Calculations on CuAgAl2Te4 (space group I-4) with r2SCAN meta-GGA yield a bulk elastic modulus of 52 GPa.
Calculations on substitutional lead on the aluminum site in AlTa2C MAX phase (space group P63/mmc) (site fraction 1/8) with r2SCAN meta-GGA yield a substitution energy of 1.87 eV.
With r2SCAN meta-GGA, we obtain for AlPt2ScCa (space group I-4m2) a cell parameter a of 4.188 Å and a unit cell dimension c of 11.64 Å.
Calculations on H4Mn2P2SO9 (space group P1) (long dopant–dopant distance) with r2SCANh (remark: not the ground state; doubtful) yield a theoretical maximum gap around the Fermi energy of 1.536 eV.
Calculations on RhPt2ZnO6 (space group Cmmm) with DFT (PBEsol) yield a DOS within ~0.4 eV of E_F of 0.300 states/eV per atom, a spin polarisation near the Fermi level of -21.27 % and a max. atomic spin moment m_s of 0.275 Bohr magnetons.
With optB88-vdW, we obtain for the (100) facet of AlGa2Ta (space group I4/mmm) (11.4 Å slab) (remark: doubtful: it includes the strain energy of another functional's geometry) a γ_surf of 1.57 J/m2.
Calculations on substitutional ruthenium on the tungsten site in zinc tungstate (ZnWO4) (space group P2/c) (site fraction 1/4) with r2SCAN meta-GGA (remark: doubtful) yield a max. atomic spin moment m_s of 0.992 Bohr magnetons.
With r2SCAN meta-GGA, we obtain for NiCoIn2Sb2 (space group R3m) a cell parameter a of 4.364 Å, a unit cell dimension c of 21.42 Å, a crystallographic density D_x of 8.331 g cm⁻³, a ⟨d_NN⟩ of 2.658 Å and a shortest interatomic distance d_min of 2.643 Å.
Calculations on HgZn3Cd6Se2Te8 (space group Pm) with AK13 yield a m_e* of 0.17 m0.
Calculations on a (311)-oriented film of platinum dialuminide (PtAl2) (~7 Å thick) with DFT-LDA yield an E_vac − E_F of 4.69 eV.
Calculations on the (11-20) facet of Zn3CdSe3Te (space group P3m1) (4.1 Å slab) with HISS yield a valence band maximum below the vacuum level of 6.79 eV.
Calculations on substitutional lead on the aluminum site (next to 4 P) in Al4NP3 (space group Amm2) (site fraction 1/24) with DFT-LDA (remark: doubtful: it includes the strain energy of another functional's geometry) yield a substitution energy of 2.66 eV.